With r2SCAN meta-GGA, we obtain for Ta2WRh (Fm-3m) a centre of the filled Rh d states of -3.79 eV.
With r2SCAN meta-GGA, we obtain for Rh4As3Te5 (R3) a centre of the filled Rh d states of -3.38 eV.